Ba2H3NO6 in P-62m was studied in MACE-MPA-0 (machine-learned potential), where its energy of formation equals -1.71 eV/atom.

Within GGA-PBEsol, chalcopyrite In0.5Ga0.5P is found to have an energy of formation of -0.30 eV/atom.

Within SevenNet-l3i5 (machine-learned potential), VPd3Ni2Si2Ge in Pm is found to have an energy of formation of -0.51 eV/atom.

BaZrTe6 in Amm2 was studied in PBE+D3(BJ), where its energy of formation equals -0.71 eV/atom.

Within optB88-vdW, SnGe2N4 in I-42d is found to have an energy of formation of -0.02 eV/atom.

Ti3Nb3Al2C4 in P3m1 was studied in MACE-MPA-0 (machine-learned potential), where its energy of formation equals -0.71 eV/atom.

AgCuAl2 in Pmmm was studied in GGA-PBEsol, where its energy of formation equals -0.09 eV/atom.

Within r2SCAN+rVV10, a nanosheet of ordered Sn0.5Ge0.5Se in Pmc2_1 (1 ML) (remark: doubtful: it includes the strain energy of another functional's geometry) is found to have an energy of formation of -0.19 eV/atom.

Within SevenNet-l3i5 (machine-learned potential), Li2AlGa2As in P3m1 is found to have an energy of formation of -0.28 eV/atom.

PtO2 in P63mc was studied in MACE-MPA-0+D3(BJ) (machine-learned potential), where its energy of formation equals -0.59 eV/atom. Experimentally, PtO2 (phase not stated) has a formation enthalpy of -133.3 kJ/mol, or -0.4605 eV/atom.

Within PET-OMat-S (machine-learned potential), In6As2Sb3P in Cm is found to have an energy of formation of 0.01 eV/atom.

BiInO3 in Pnma was studied in SevenNet-l3i5 (machine-learned potential), where its energy of formation equals -1.37 eV/atom.

ordered MoTa0.5Nb0.5O4 in Cmm2 was studied in DFT-LDA, where its energy of formation equals -2.68 eV/atom.

ordered Ge0.5Si0.5O2 in P2_1/c was studied in GGA-PBE, where its energy of formation equals -2.10 eV/atom.

Within GGA-PBE, YRe2SiC in Cmcm is found to have an energy of formation of -0.47 eV/atom.

Within DFT-LDA, Ti7CN6 in R-3m (remark: doubtful: it includes the strain energy of another functional's geometry) is found to have an energy of formation of -2.08 eV/atom.

Ta3Sn in Pm-3n was studied in WC (remark: doubtful: it includes the strain energy of another functional's geometry), where its energy of formation equals -0.07 eV/atom.

Within r²SCAN, ScInSiGeO7 in P1 is found to have an energy of formation of -2.63 eV/atom.

orthorhombic NiGe in Pnma was studied in revPBE (remark: doubtful: it includes the strain energy of another functional's geometry), where its energy of formation equals -0.29 eV/atom.

CsGeBr2Cl in Cm was studied in r²SCAN, where its energy of formation equals -1.41 eV/atom.

ScAlO3 in C2/m was studied in DFT-LDA (remark: doubtful: it includes the strain energy of another functional's geometry), where its energy of formation equals -3.60 eV/atom.

Ta2WMoSi8 in Cmm2 was studied in optB88-vdW, where its energy of formation equals -0.20 eV/atom.

Within GGA-PBEsol, Al2NP in P3m1 is found to have an energy of formation of -0.68 eV/atom.

Within GGA-PBE, LiBiO3 in R-3 is found to have an energy of formation of -1.21 eV/atom.

Ge2Sb2SeTe4 in Cm was studied in r²SCAN, where its energy of formation equals -0.06 eV/atom.

Within rev-vdW-DF2, a nanosheet of ordered MoS0.5Se1.5 in Pmn2_1 (1 ML) is found to have an energy of formation of -0.70 eV/atom.

BiSbSeTe2 in Cm was studied in GGA-PBE (remark: doubtful: it includes the strain energy of another functional's geometry), where its energy of formation equals -0.22 eV/atom.

Within r²SCAN, Hf5Al2C3 in R-3m (remark: doubtful: it includes the strain energy of another functional's geometry) is found to have an energy of formation of -0.90 eV/atom.

ordered In0.375Ga0.5Al0.125Se in P3m1 was studied in r2SCAN+D3(BJ) (remark: doubtful: it includes the strain energy of another functional's geometry), where its energy of formation equals -0.68 eV/atom.

Within PET-MAD-S 1.6 (machine-learned potential), KYCdAs2 in Cmc2_1 is found to have an energy of formation of -0.91 eV/atom.

Within GGA-PBEsol, MnP-type CrP is found to have an energy of formation of -0.65 eV/atom. In the lab, CrP (Pnma) shows a formation enthalpy of -106.7 kJ/mol (298 K).

PdNiGe2 in Pmn2_1 was studied in GGA-PBEsol (remark: doubtful: it includes the strain energy of another functional's geometry), where its energy of formation equals -0.40 eV/atom.